NaCaScBr6 in P-31c
functional: r2SCAN+rVV10
density of states effective mass for electrons: 16 m₀
effective density of states for electrons at room temperature: 1.7e+21 per cm³
energy distance from the lowest conduction band to the next: 0.00 eV
hole mass: 1.9 m₀
hole DOS mass m_dh: 3.2 m₀
VB effective density of states at room temperature: 1.4e+20 per cm³

CsUH2Br8 in P-1
functional: r2SCAN+rVV10
density of states effective mass for electrons: 12 m₀
effective density of states for electrons at room temperature: 1e+21 per cm³
gap to the next-higher conduction band in the same spin channel: 0.01 eV
hole DOS mass m_dh: 22 m₀
VB effective density of states at room temperature: 2.6e+21 per cm³
separation of the two highest valence bands in the VBM spin channel: 0.40 eV

Ag5Hg4P8Cl5 in C2/m
functional: r²SCAN
density of states effective mass for electrons: 0.88 m₀
effective density of states for electrons at room temperature: 2.1e+19 per cm³
energy distance from the lowest conduction band to the next: 0.31 eV
hole mass: 1.7 m₀
hole DOS mass m_dh: 4.3 m₀
VB effective density of states at room temperature: 2.3e+20 per cm³

CaHfF6 in Fm-3m
functional: r²SCAN
density of states effective mass for electrons: 0.66 m₀
effective density of states for electrons at room temperature: 1.4e+19 per cm³
energy distance from the lowest conduction band to the next: 0.17 eV
hole mass: 5.8 m₀
hole DOS mass m_dh: 21 m₀
VB effective density of states at room temperature: 2.5e+21 per cm³

C10H14N2O6 in C2
functional: r2SCAN+rVV10
density of states effective mass for electrons: 9.0 m₀
effective density of states for electrons at room temperature: 6.8e+20 per cm³
energy distance from the lowest conduction band to the next: 0.35 eV
hole mass: 15 m₀
hole DOS mass m_dh: 12 m₀
VB effective density of states at room temperature: 1e+21 per cm³

Cs2NpPu2Se6 in C2/m
functional: r2SCAN+rVV10
density of states effective mass for electrons: 8.9 m₀
effective density of states for electrons at room temperature: 6.6e+20 per cm³
gap to the next-higher conduction band in the same spin channel: 0.01 eV
absolute energy difference between the majority- and minority-spin conduction band edges: 0.96 eV
hole mass: 32 m₀
hole DOS mass m_dh: 14 m₀

C6H14N4O6Zn in P-1
functional: r2SCAN+rVV10
density of states effective mass for electrons: 2.4 m₀
effective density of states for electrons at room temperature: 9.4e+19 per cm³
energy distance from the lowest conduction band to the next: 0.09 eV
hole DOS mass m_dh: 17 m₀
VB effective density of states at room temperature: 1.8e+21 per cm³
splitting of the top two valence bands: 0.03 eV

CaPuGe2O7 in C2
functional: r²SCAN
density of states effective mass for electrons: 15 m₀
effective density of states for electrons at room temperature: 1.5e+21 per cm³
gap to the next-higher conduction band in the same spin channel: 0.32 eV
absolute energy difference between the majority- and minority-spin conduction band edges: 0.94 eV
hole mass: 8.8 m₀
hole DOS mass m_dh: 5.2 m₀

RbKHgCl4 in P21/m
functional: r2SCAN+rVV10
density of states effective mass for electrons: 0.68 m₀
effective density of states for electrons at room temperature: 1.4e+19 per cm³
energy distance from the lowest conduction band to the next: 0.60 eV
hole mass: 1.6 m₀
hole DOS mass m_dh: 7.7 m₀
VB effective density of states at room temperature: 5.3e+20 per cm³

Mn3O2F4 in C2/m
functional: r2SCAN+U
density of states effective mass for electrons: 8.5 m₀
effective density of states for electrons at room temperature: 6.3e+20 per cm³
gap to the next-higher conduction band in the same spin channel: 0.09 eV
hole mass: 5.0 m₀
hole DOS mass m_dh: 5.5 m₀
VB effective density of states at room temperature: 3.2e+20 per cm³

C7H16N2O4 in P21
functional: r2SCAN+rVV10
density of states effective mass for electrons: 4.4 m₀
effective density of states for electrons at room temperature: 2.3e+20 per cm³
energy distance from the lowest conduction band to the next: 0.32 eV
hole mass: 4.4 m₀
hole DOS mass m_dh: 9.1 m₀
VB effective density of states at room temperature: 6.8e+20 per cm³

V2O3F in C2
functional: r2SCAN+U
density of states effective mass for electrons: 4.9 m₀
effective density of states for electrons at room temperature: 2.7e+20 per cm³
gap to the next-higher conduction band in the same spin channel: 0.02 eV
absolute energy difference between the majority- and minority-spin conduction band edges: 1.17 eV
hole mass: 9.0 m₀
hole DOS mass m_dh: 9.9 m₀

Na2MgP2O7 in R32
functional: r²SCAN
density of states effective mass for electrons: 0.57 m₀
effective density of states for electrons at room temperature: 1.1e+19 per cm³
energy distance from the lowest conduction band to the next: 2.92 eV
hole mass: 3.4 m₀
hole DOS mass m_dh: 12 m₀
VB effective density of states at room temperature: 1e+21 per cm³

Pr2(C2O4)(HPO3)2·4H2O in P-1
functional: r²SCAN
density of states effective mass for electrons: 16 m₀
effective density of states for electrons at room temperature: 1.6e+21 per cm³
energy distance from the lowest conduction band to the next: 2.00 eV
hole mass: 18 m₀
hole DOS mass m_dh: 18 m₀
VB effective density of states at room temperature: 1.9e+21 per cm³

Al2CS in P-4m2
functional: r²SCAN
density of states effective mass for electrons: 0.28 m₀
effective density of states for electrons at room temperature: 3.7e+18 per cm³
energy distance from the lowest conduction band to the next: 2.36 eV
hole mass: 0.71 m₀
hole DOS mass m_dh: 0.72 m₀
VB effective density of states at room temperature: 1.5e+19 per cm³

RbMgH2F in P4/mmm
functional: r²SCAN
density of states effective mass for electrons: 0.44 m₀
effective density of states for electrons at room temperature: 7.4e+18 per cm³
energy distance from the lowest conduction band to the next: 1.02 eV
hole mass: 0.74 m₀
hole DOS mass m_dh: 0.81 m₀
VB effective density of states at room temperature: 1.8e+19 per cm³

C22H20CoN6O10 in P-1
functional: r2SCAN+rVV10
density of states effective mass for electrons: 2.4 m₀
effective density of states for electrons at room temperature: 9.4e+19 per cm³
gap to the next-higher conduction band in the same spin channel: 0.34 eV
absolute energy difference between the majority- and minority-spin conduction band edges: 0.00 eV
hole mass: 35 m₀
hole DOS mass m_dh: 8.4 m₀

CoAlPaO6 in P312
functional: r2SCAN+U
density of states effective mass for electrons: 14 m₀
effective density of states for electrons at room temperature: 1.3e+21 per cm³
gap to the next-higher conduction band in the same spin channel: 0.15 eV
hole mass: 4.0 m₀
hole DOS mass m_dh: 6.0 m₀
VB effective density of states at room temperature: 3.7e+20 per cm³

MgSnP14 in Pnma
functional: r²SCAN
density of states effective mass for electrons: 5.1 m₀
effective density of states for electrons at room temperature: 2.9e+20 per cm³
energy distance from the lowest conduction band to the next: 0.00 eV
hole mass: 1.4 m₀
hole DOS mass m_dh: 2.7 m₀
VB effective density of states at room temperature: 1.1e+20 per cm³

SrBiF5 in Pbcm
functional: r²SCAN
density of states effective mass for electrons: 0.89 m₀
effective density of states for electrons at room temperature: 2.1e+19 per cm³
energy distance from the lowest conduction band to the next: 0.10 eV
hole mass: 7.2 m₀
hole DOS mass m_dh: 14 m₀
VB effective density of states at room temperature: 1.3e+21 per cm³

C12H7LaN2O7 in Cc
functional: r2SCAN+rVV10
density of states effective mass for electrons: 4.4 m₀
effective density of states for electrons at room temperature: 2.3e+20 per cm³
energy distance from the lowest conduction band to the next: 0.36 eV
hole mass: 11 m₀
hole DOS mass m_dh: 11 m₀
VB effective density of states at room temperature: 9.7e+20 per cm³

Y2MnS4 in Cmc21
functional: r²SCAN
density of states effective mass for electrons: 0.63 m₀
effective density of states for electrons at room temperature: 1.2e+19 per cm³
gap to the next-higher conduction band in the same spin channel: 0.28 eV
hole mass: 3.9 m₀
hole DOS mass m_dh: 5.0 m₀
VB effective density of states at room temperature: 2.8e+20 per cm³

Ba4SrBr10 in I4/m
functional: r2SCAN+rVV10
density of states effective mass for electrons: 1.1 m₀
effective density of states for electrons at room temperature: 2.8e+19 per cm³
energy distance from the lowest conduction band to the next: 0.23 eV
hole mass: 1.0 m₀
hole DOS mass m_dh: 3.4 m₀
VB effective density of states at room temperature: 1.6e+20 per cm³

RbFe(SeO4)2 in P321
functional: r2SCAN+U
density of states effective mass for electrons: 22 m₀
effective density of states for electrons at room temperature: 2.7e+21 per cm³
gap to the next-higher conduction band in the same spin channel: 0.00 eV
absolute energy difference between the majority- and minority-spin conduction band edges: 1.69 eV
hole mass: 4.3 m₀
hole DOS mass m_dh: 4.6 m₀